Hf4 Mo3 Nb4 Ta1 (I4mm, No. 107) by TM → density of states within about 0.4 eV of the Fermi level 1.252 states/eV per atom